Simulation summary

| compound | space group | system | theory | remark | γ_surf [J m-2] |
|---|---|---|---|---|---|
| InGeBr3 | R-3 | (10-11) surface, 12.2 Å film | optB88-vdW | doubtful: it includes the strain energy of another functional's geometry | 0.20 |
| Hf2VC3 | No. 139 | (110) surface plane, 4.5 Å slab | PBEsol | - | 1.76 |
| FePt | C2/m | (100) surface, 8.6 Å film | r2SCAN | - | 1.86 |
| MnFe2Ni | No. 156 | (11-20) surface plane, 6.1 Å slab | HSE06 | doubtful: it includes the strain energy of another functional's geometry | 1.30 |
| Cs2HgF6 | No. 225 | (110) surface plane, 6.4 Å slab | mBEEF | doubtful: it includes the strain energy of another functional's geometry | 0.16 |
| CaPd2Sb | No. 62 | (001) surface plane, 9.1 Å slab | PBEsol | - | 1.06 |
| TiCuGeSi | No. 129 | (100) surface plane, 3.6 Å slab | r2SCAN | - | 1.48 |
| La4SSe5 | No. 71 | (100) surface plane, 8.6 Å slab | mBEEF | doubtful: it includes the strain energy of another functional's geometry | 0.64 |
| Ag4Cu | No. 123 | (110) surface plane, 8.1 Å slab | SOGGA | doubtful: it includes the strain energy of another functional's geometry | 1.27 |
| Mg4Rh2Ag3 | No. 164 | (10-10) surface plane, 11.5 Å slab | r2SCAN | - | 1.48 |
| NiBi2O6 | P42/mnm | (001) surface, 9.8 Å film | HSE06 | doubtful: it includes the strain energy of another functional's geometry | 1.53 |
| CaAs2 | No. 62 | (010) surface plane, 5.7 Å slab | PET-OMAD-S (machine-learned potential) | - | 0.80 |